First-principles data

ωB97X-D3(BJ) predicts that gaseous SiF3O⁻ (singlet, anion of: trifluorosiloxy radical) has a net Hirshfeld charge on the Si atom of 0.42 e, a net Hirshfeld charge on the O atom of -0.63 e and a Hirshfeld (stockholder) charge of each F atom of -0.26 e.
ωB97X-D3(BJ) gives gaseous Si(NMe2)(OMe) (name: (dimethylamido)(methoxo)silicon) a net Hirshfeld charge on the Si atom of 0.21 e, a NMe₂ fragment Hirshfeld charge of -0.06 e and a Hirshfeld charge on the methoxy ligand of -0.15 e.
ωB97X-D3(BJ) predicts that gaseous SiH3(SH)⁺ (doublet, cation of: (sulfanyl)silane) has a net Hirshfeld charge on the Si atom of 0.47 e, a Hirshfeld net atomic charge of each hydrogen atom bonded only to the central silicon atom of -0.01 e, a q_Hirshfeld(SH) of 0.55 e, an unpaired spin population on silicon from Hirshfeld analysis of 0.04, a Hirshfeld spin density on each terminal H of the central Si atom of 0 and a Hirshfeld spin population on the sulfanyl ligand of 0.91.
ωB97X-D3(BJ) predicts that gaseous SiBr2I⁻ (singlet, anion of: dibromoiodosilyl radical) has a net Hirshfeld charge on the Si atom of -0.05 e, a Hirshfeld (stockholder) charge of each Br atom of -0.31 e and a net Hirshfeld charge on the I atom of -0.34 e.
ωB97X-D3(BJ) predicts that gaseous SiOCl2⁻ (doublet, anion of: dichlorooxosilicon) has a net Hirshfeld charge on the Si atom of 0.14 e, a net Hirshfeld charge on the O atom of -0.57 e, a Hirshfeld (stockholder) charge of each Cl atom of -0.28 e, an unpaired spin population on silicon from Hirshfeld analysis of 0.62, an unpaired spin population on oxygen from Hirshfeld analysis of 0.16 and an integrated spin density on each Cl atom (Hirshfeld partitioning) of 0.11.
ωB97X-D3(BJ) gives gaseous SiH(NHMe)⁻ (doublet, anion of: hydrido(methylamido)silicon) (remark: more diffuse functions might bind the anion more; the ion is at best metastable) a net Hirshfeld charge on the Si atom of -0.50 e, a Hirshfeld charge of the lone H atom attached to the central Si atom of -0.16 e, a Hirshfeld charge on the methylamido ligand of -0.34 e, an unpaired spin population on silicon from Hirshfeld analysis of 0.81, a Hirshfeld atomic spin population of the lone hydrogen atom on the central silicon of 0.04 and a Hirshfeld spin population on the methylamido ligand of 0.15.
ωB97X-D3(BJ) gives gaseous SiMe3(CF3) (name: trimethyl(trifluoromethyl)silane) a net Hirshfeld charge on the Si atom of 0.38 e, a Hirshfeld charge q(CH3) of each methyl ligand of -0.06 e and a total Hirshfeld charge of the CF₃ fragment of -0.18 e.
ωB97X-D3(BJ) gives gaseous SiH(OMe)2⁻ (singlet, anion of: hydridodimethoxosilicon) a net Hirshfeld charge on the Si atom of -0.12 e, a Hirshfeld charge of the lone H atom attached to the central Si atom of -0.17 e and a Hirshfeld charge on each methoxy ligand of -0.36 e.
ωB97X-D3(BJ) gives gaseous Si(CH2tBu)(OMe)3 (name: trimethoxy(neopentyl)silane) a net Hirshfeld charge on the Si atom of 0.51 e, a Hirshfeld charge on the neopentyl ligand of -0.06 e, a lowest net charge (Hirshfeld) on an individual methoxido ligand of -0.15 e and a maximum methoxo ligand charge (Hirshfeld) of -0.14 e.
ωB97X-D3(BJ) predicts that gaseous SiH3(nPr) (name: propylsilane) has a net Hirshfeld charge on the Si atom of 0.30 e, a Hirshfeld net atomic charge of each hydrogen atom bonded only to the central silicon atom of -0.08 e and a Hirshfeld charge on the propyl ligand of -0.05 e.
ωB97X-D3(BJ) gives gaseous SiMe3F (name: fluorotrimethylsilane) a net Hirshfeld charge on the Si atom of 0.45 e, a Hirshfeld charge q(CH3) of each methyl ligand of -0.08 e and a net Hirshfeld charge on the F atom of -0.22 e.
ωB97X-D3(BJ) predicts that gaseous SiH2(PH3) (name: dihydrido(phosphine)silicon) has a net Hirshfeld charge on the Si atom of -0.09 e, a Hirshfeld net atomic charge of each hydrogen atom bonded only to the central silicon atom of -0.10 e and a net charge on coordinated phosphine from Hirshfeld population analysis of 0.29 e.
ωB97X-D3(BJ) predicts that gaseous SiCl2(CO) (name: carbonyldichlorosilicon) has a net Hirshfeld charge on the Si atom of 0.22 e, a Hirshfeld (stockholder) charge of each Cl atom of -0.16 e and a net Hirshfeld charge on coordinated CO of 0.10 e.
ωB97X-D3(BJ) gives gaseous SiHCl2 (name: dichlorosilyl radical) a net Hirshfeld charge on the Si atom of 0.28 e, a net Hirshfeld charge on the H atom of -0.05 e, a Hirshfeld (stockholder) charge of each Cl atom of -0.11 e, an unpaired spin population on silicon from Hirshfeld analysis of 0.71, an unpaired spin population on hydrogen from Hirshfeld analysis of 0.08 and an integrated spin density on each Cl atom (Hirshfeld partitioning) of 0.10.
ωB97X-D3(BJ) predicts that gaseous Si(iPr)Cl3⁺ (doublet, cation of: trichloro(isopropyl)silane) has a net Hirshfeld charge on the Si atom of 0.43 e, a Hirshfeld charge on the isopropyl group of 0.47 e, a Hirshfeld (stockholder) charge of each Cl atom of 0.03 e, an unpaired spin population on silicon from Hirshfeld analysis of 0.17, a Hirshfeld spin population on the isopropyl ligand of 0.66 and an integrated spin density on each Cl atom (Hirshfeld partitioning) of 0.07.
ωB97X-D3(BJ) gives gaseous SiMe2(SMe)⁻ (singlet, anion of: (methanethiolato)dimethylsilicon) a net Hirshfeld charge on the Si atom of -0.15 e, a Hirshfeld charge q(CH3) of each methyl ligand of -0.25 e and a Hirshfeld charge on the methanethiolato ligand of -0.34 e.
ωB97X-D3(BJ) predicts that gaseous SiEt (name: ethylsilicon) has a net Hirshfeld charge on the Si atom of 0.12 e, a total Hirshfeld charge of the C₂H₅ ligand of -0.12 e, an unpaired spin population on silicon from Hirshfeld analysis of 0.88 and a Hirshfeld spin population of the C2H5 ligand of 0.12.
ωB97X-D3(BJ) gives gaseous SiH3(NEt2)⁺ (doublet, cation of: (diethylamino)silane) a net Hirshfeld charge on the Si atom of 0.46 e, a Hirshfeld net atomic charge of each hydrogen atom bonded only to the central silicon atom of -0.03 e, a Hirshfeld partial charge on the diethylamino group of 0.63 e, an unpaired spin population on silicon from Hirshfeld analysis of 0.04, a Hirshfeld spin density on each terminal H of the central Si atom of 0.03 and a NEt2 Hirshfeld spin population of 0.92.
ωB97X-D3(BJ) predicts that gaseous SiH2(NMe3)⁻ (doublet, in loosely held pieces, anion of: dihydrido(trimethylamine)silicon) (remark: the ion is at best metastable) has a net Hirshfeld charge on the Si atom of -0.56 e and an unpaired spin population on silicon from Hirshfeld analysis of 0.86.
ωB97X-D3(BJ) predicts that gaseous SiCl3(Me-amd)⁻ (doublet, anion of: trichloro(N,N'-dimethylacetamidinato)silane) has a net Hirshfeld charge on the Si atom of 0.34 e, a lowest Hirshfeld partial charge on any Cl atom of -0.29 e, a highest net charge on an individual chlorine atom from Hirshfeld population analysis of -0.23 e, a Hirshfeld charge on the N,N'-dimethylacetamidinato ligand of -0.58 e, an unpaired spin population on silicon from Hirshfeld analysis of 0.06 and a lowest Hirshfeld spin population on a single Cl atom of 0.01.
ωB97X-D3(BJ) gives gaseous SiPhCl2⁻ (singlet, anion of: dichloro(phenyl)silicon) a net Hirshfeld charge on the Si atom of -0.03 e, a Hirshfeld charge on the phenyl ligand of -0.36 e and a Hirshfeld (stockholder) charge of each Cl atom of -0.30 e.
ωB97X-D3(BJ) gives gaseous SiH2(nPr)⁺ (singlet, cation of: dihydrido(propyl)silicon) a net Hirshfeld charge on the Si atom of 0.62 e, a Hirshfeld net atomic charge of each hydrogen atom bonded only to the central silicon atom of -0.01 e and a Hirshfeld charge on the propyl ligand of 0.40 e.
ωB97X-D3(BJ) predicts that gaseous Si(CF3)F2⁺ (singlet, cation of: difluoro(trifluoromethyl)silicon) has a net Hirshfeld charge on the Si atom of 0.95 e, a total Hirshfeld charge of the CF₃ fragment of 0.19 e and a Hirshfeld net atomic charge of each fluorine atom bonded only to the central silicon atom of -0.07 e.
ωB97X-D3(BJ) predicts that gaseous SiHMe(OEt)⁻ (singlet, anion of: ethoxohydrido(methyl)silicon) has a net Hirshfeld charge on the Si atom of -0.19 e, a Hirshfeld charge of the lone H atom attached to the central Si atom of -0.17 e, a charge on the methyl ligand from Hirshfeld population analysis of -0.28 e and a Hirshfeld charge of the OEt ligand of -0.36 e.
ωB97X-D3(BJ) gives gaseous SiH(NH2)2⁻ (singlet, anion of: diamidohydridosilicon) a net Hirshfeld charge on the Si atom of -0.23 e, a Hirshfeld charge of the lone H atom attached to the central Si atom of -0.17 e and a net charge of each amido ligand from Hirshfeld population analysis of -0.30 e.
ωB97X-D3(BJ) predicts that gaseous SiH3(CH2tBu)⁺ (doublet, cation of: (neopentyl)silane) has a net Hirshfeld charge on the Si atom of 0.48 e, a Hirshfeld net atomic charge of each hydrogen atom bonded only to the central silicon atom of -0.03 e, a Hirshfeld charge on the neopentyl ligand of 0.60 e, an unpaired spin population on silicon from Hirshfeld analysis of 0.21, a Hirshfeld spin density on each terminal H of the central Si atom of 0.01 and a Hirshfeld spin population on the neopentyl ligand of 0.74.
ωB97X-D3(BJ) predicts that gaseous SiCl2(OiPr) (name: dichloro(isopropoxo)silicon) has a net Hirshfeld charge on the Si atom of 0.33 e, a lowest Hirshfeld partial charge on any Cl atom of -0.13 e, a highest net charge on an individual chlorine atom from Hirshfeld population analysis of -0.12 e, a Hirshfeld charge q(OiPr) of -0.09 e, an unpaired spin population on silicon from Hirshfeld analysis of 0.66 and an integrated spin density on each Cl atom (Hirshfeld partitioning) of 0.11.
ωB97X-D3(BJ) gives gaseous Si(tBu)Cl3⁻ (doublet, anion of: (tert-butyl)trichlorosilane) a net Hirshfeld charge on the Si atom of 0.19 e, a Hirshfeld charge of the tBu ligand of -0.31 e, a lowest Hirshfeld partial charge on any Cl atom of -0.33 e, a highest net charge on an individual chlorine atom from Hirshfeld population analysis of -0.22 e, an unpaired spin population on silicon from Hirshfeld analysis of 0.53 and a Hirshfeld spin population on the tert-butyl ligand of 0.07.
ωB97X-D3(BJ) gives gaseous SiH2(NCO)⁻ (singlet, anion of: dihydrido(isocyanato)silicon) a net Hirshfeld charge on the Si atom of -0.20 e, a Hirshfeld (stockholder) charge of each H atom of -0.15 e and a Hirshfeld charge on the isocyanato ligand of -0.49 e.
ωB97X-D3(BJ) predicts that gaseous SiMe2(OEt)2⁺ (doublet, cation of: diethoxydimethylsilane) has a net Hirshfeld charge on the Si atom of 0.58 e, a min. Hirshfeld charge per Me ligand of 0.08 e, a most positive methyl ligand charge (Hirshfeld) of 0.28 e, a Hirshfeld charge on each ethoxo ligand of 0.02 e, an unpaired spin population on silicon from Hirshfeld analysis of 0.11 and a lowest methyl ligand spin population (Hirshfeld) of 0.09.
ωB97X-D3(BJ) gives gaseous SiF4(PMe3)⁻ (doublet, in loosely held pieces, anion of: tetrafluoro(trimethylphosphine)silicon) (remark: the ion is at best metastable) a net Hirshfeld charge on the Si atom of 0.23 e, a lowest Hirshfeld partial charge on any F atom of -0.31 e, a highest net charge on an individual fluorine atom from Hirshfeld population analysis of -0.26 e, an unpaired spin population on silicon from Hirshfeld analysis of 0.71, a lowest Hirshfeld spin population on a single F atom of 0.03 and a maximum Hirshfeld spin population on a single F atom of 0.11.
ωB97X-D3(BJ) gives gaseous SiF3Cl⁺ (doublet, cation of: chlorotrifluorosilane) a net Hirshfeld charge on the Si atom of 0.79 e, a Hirshfeld (stockholder) charge of each F atom of -0.10 e, a net Hirshfeld charge on the Cl atom of 0.52 e, an unpaired spin population on silicon from Hirshfeld analysis of 0.03, an integrated spin density on each F atom (Hirshfeld partitioning) of 0.00 and an unpaired spin population on chlorine from Hirshfeld analysis of 0.95.